First-principles data

- ZnSiO$_3$ (Imm2), started as Imm2: vdW-DF2 (remark: doubtful: it includes the strain energy of another functional's geometry) formation energy -2.11 eV/atom [expt.: ZnSiO3 (phase not stated): formation enthalpy = -294.6 kcal/mol (298 K)]
- ScTaN$_2$F$_2$ (P-4m2): PBE formation energy -2.13 eV/atom
- CaCdF4 (P4/nmm): PET-MAD-S 1.6+D3(BJ) (machine-learned potential) formation energy -3.13 eV/atom
- nickel zinc gallium antimonide Ni$_3$Zn$_3$GaSb (Amm2): PET-OMat-S (machine-learned potential) formation energy -0.06 eV/atom